At the HSE06-D3(BJ)//r²SCAN+rVV10 level, the etch step (*CH2)(*O)2SiF + CH3F(g) → (*CH2)(*O)SiF2 + *OCH3 (CH3F breaking the Si-O back bond; CH2 in place of one of the site's O neighbours) on hydroxylated (101) face of α-cristobalite (SiO2) bearing 4.9 Q³ silanols per nm² (1.63 nm² surface cell) shows a computed E_gap (thin slab, incl. surface states, before reaction) of 7.75 eV, a vacuum-referenced highest occupied eigenvalue of the slab prior to the step of -9.10 eV, a pre-reaction lowest unoccupied energy level of the slab with respect to vacuum of -1.35 eV, a computed energy gap Eg of the thin slab with its surface states at the transition state of 4.12 eV and a computed gap between the highest occupied and lowest unoccupied levels of the thin slab with adsorbed products, including surface states of 7.26 eV.